Q: What does DFT (r2SCAN) give for the (11-20) surface of AlBN2 in R3m (8.5 Å film)?
A: The γ_surf is 1.37 J m-2.

Task: estimate the revTPSS result for a neutral Ca-on-Ni antisite in CaNi2P2 in I4/mmm (25-atom cell).
Answer: density of electronic states g(E) within roughly 0.4 eV on either side of the Fermi level 0.376 states/eV per atom

Task: estimate the SevenNet-0 (machine-learned potential) result for tetragonal BaSrZr2O6 in I-42m.
Answer: enthalpy of formation -3.26 eV atom⁻¹

Q: What does PBE+D3(BJ) give for a 2D slab of hexagonal VS2 in P63/mmc (2 monolayers)?
A: The cleavage energy E_cl is 0.59 J m-2.

Q: What does DFT (PBE) give for the (100) surface of PdNiGeSi in Pmn21 (6.7 Å film)?
A: The density of electronic states g(E) within roughly 0.2 eV on either side of the Fermi level is 0.392 states/eV per atom.

Q: What does DFT (PBEsol) give for tetragonal In3Sn in I4/mmm?
A: The highest Gamma-point phonon wavenumber of the calculated cell is 110.3 1/cm.

Q: What does DFT (r2SCAN) give for the Ti2CSn MAX phase(11-20) surface (film 6.3 angstroms in thickness) (remark: doubtful: it includes the strain energy of another functional's geometry)?
A: The γ_surf is 2.15 J m-2.

Task: estimate the r2SCAN0 result for a neutral vacancy on the P sublattice (next to 3 Al and 1 In) in orthorhombic InAl2P3 in Imm2 (periodic cell with 30 atoms) (remark: doubtful).
Answer: net spin magnetisation per cell 0.250 Bohr magnetons and largest atomic spin magnetic moment 0.025 Bohr magnetons

Task: estimate the PBE0@PBE result for the wurtzite GaAs(10-10) surface in P63mc (film 3.5 angstroms in thickness).
Answer: calculated electronic band gap 3.14 eV
Experiment gives bulk GaAs (phase not stated) a band gap of 1.43 eV (E0 gap).

Task: estimate the DFT (PBE) result for Bi at the Te position (site 1 of 4) in trigonal WMoS2Te2 in P3m1 (substituted fraction x = 1/12).
Answer: calculated E_gap (HOMO-LUMO) 0.000 eV

Task: estimate the DFT (PBE) result for the high-pressure cubic PdF2(001) surface (film 7.9 angstroms in thickness) (remark: doubtful: it includes the strain energy of another functional's geometry).
Answer: γ_surf 0.06 J m-2

Task: estimate the WC result for a 2D slab of BiSbSeTe2 (remark: doubtful).
Answer: EA 4.61 eV